Computed values

With a collision-limit estimate on r²SCAN-D4//PBE0-D3(BJ), we obtain for the gas-phase reaction Ga(OAc)3 → Ga(OAc)2 + OAc (remark: not checked against measurements) an upper-limit estimate of log10(k∞ / s⁻¹) at T = 200 °C of -25.2, an upper-limit estimate of log10(k∞ / s⁻¹) at T = 300 °C of -17.3 and an upper-limit estimate of log10(k∞ / s⁻¹) at T = 400 °C of -11.7.
With transition-state theory on r²SCAN+rVV10, we obtain for the reaction [C2H5O]* + HfCp(NMe2)3 → NMe2* + [C2H5O]Hf(C5H5)(NMe2)2 (HfCp(NMe2)3 = (cyclopentadienyl)tris(dimethylamido)hafnium) at a full inhibitor layer of ethanol (bound by EtOH → C2H5O* + ½ H2; 5.7 per nm²), less one molecule per cell, on Ru(0001) (clean surface) (in-plane cell area 1.57 nm², pressure of the gas 10 Pa) (remark: not checked against measurements; from a constrained structure, not a true saddle; the products lie above the transition state; with estimated vibrations) an Arrhenius activation energy for reaction from the adsorbed state (250 °C) of 0.61 eV, a log10 of the forward prefactor in s⁻¹ at 250 °C, with the adsorbed state as the initial state of 8.4, a lg(k/s⁻¹) for the reaction starting from the adsorbed state, 250 °C of 2.5, a log10(k_rev/s⁻¹) at 250 °C of 7.3 and a log10 of the reactive sticking probability at 250 °C of -10.9.
Calculations on two adjacent Se vacancies on the same face of suspended single-layer 1T-SnSe2 with HSE06 hybrid DFT (remark: depends on the cell's size; not checked against measurements) yield a binding energy Eb for neutral defects (> 0 is attractive) of 0.45 eV.
With PBE0-D3(BJ), we obtain for gaseous Ti(C5Me5)(NEt2)3 a permanent dipole moment of 0.96 D, an E_HOMO of -5.12 eV, a theoretical ΔE_HOMO-LUMO of 4.48 eV, an E_ZPVE of 1687.0 kJ/mol, a standard entropy S° at 298 K of 841 J/(mol K) and a strongest IR band position (harmonic) of 3041 cm⁻¹.
Calculations on the (Au_Si + F_i) complex in Si (charge +1, spin 1/2, about Cs symmetry, nucleus: Si with 3 Si at 2.33 to 2.36 Å and 1 Au at 2.44 Å, 4.18 Å from the atom with the most spin, mean of 2 alike) with r²SCAN on HSE06 geometries (remark: rough, as it's sensitive to the k-mesh; the isotropic part lacks core polarization) yield an isotropic hyperfine constant a(²⁹Si) of -26.5 MHz and a silicon-29 dipolar hyperfine coupling constant (A∥ − A_iso)/2 of -9.27 MHz.
Calculations on the formation of the SiH2Br⁺/H⁻ ion pair in electron collisions with free SiH3Br molecules with PBE0-D3(BJ)//ωB97X-D3(BJ) (remark: not checked against measurements) yield a thermodynamic energy threshold E_thr at 0 K of 10.95 eV.
Calculations on a full inhibitor layer of methanethiol (bound by MeSH + OH* → CH3S* + H2O) on amorphous HfO2 with 6.7×10¹⁴ OH/cm² (in-plane cell area 1.19 nm², areal density of 3.3 molecules/nm²) with ωB97M-V//r²SCAN+rVV10 (remark: r2SCAN+rVV10 missed its lab check on layers' densities and losses; one patch of a glass that a learned potential made) yield an average ΔE of reaction per molecule of 0.10 eV and a ΔE for re-adding the most weakly bound molecule to the layer of 0.31 eV.
Calculations on C2H6 on the mixed cobalt/silicon-terminated CoSi2 (110) surface with rev-vdW-DF2 yield a change in zero-point energy upon adsorption of 0 eV, a net QTAIM charge on the adsorbate of -0.01 e, a ΔΦ (after minus before adsorption) at one adsorbate per 1.21 nm² of -0.22 eV and an upper end of the adsorbate's harmonic vibrational spectrum of 3017 cm⁻¹.
Calculations on a substrate-free film of 10 cation layers cut parallel to (11-20) from a wurtzite-type GaN crystal (P63mc) (bare slab, in-plane cell relaxed, areas from the unrelaxed cell) with r²SCAN+rVV10 (remark: not checked against measurements) yield a mean d(M–N_3c) at the surface of 1.87 angstrom and a mean Bader charge qB of μ_3-N at the surface of -1.53 e.
With DD-PBE0, we obtain for N_O in amorphous In-Ga-Zn-O (In:Ga:Zn = 4:2:3) (averaged over sites, EF = CBM, ½N2 and ½O2 references) (remark: a learned potential made the glass; not checked against measurements, and a related check on crystals missed) an energy of formation for charge state +1 of 5.89 eV and an energy of formation for charge state -1 of 3.65 eV.
Calculations on the reaction [Fe(H2O)6]³⁺ + C4H4O6²⁻ ⇌ [Fe(C4H4O6)(H2O)4]⁺ + 2 H2O in aqueous solution (ligand, in any protonation state: L-tartrate) with ωB97M-V/SMD//B3LYP-D4 with no outer waters (remark: this method missed its lab check; the method's mean absolute error on like measurements is 8.1 log units) yield a log10 of the association constant at 25 °C of 23.3 and a standard-state reaction Gibbs free energy (25 °C) of -132.7 kJ/mol.
With ωB97M-V//r²SCAN+rVV10, we obtain for the reaction N-H* + SiHCl3 → N-SiCl3* + H2 on a-Si3N4 surface bearing 4.3 NH2 groups and 4.3 NH groups per nm² (A = 1.16 nm² per cell) (remark: r2SCAN+rVV10 missed its lab check on barriers; its edge-sharing tetrahedra may be unusually reactive; one patch of a glass that a learned potential made; other bonds change too; the slab has a lower form) a saddle-point energy relative to the isolated reactants of 0.14 eV.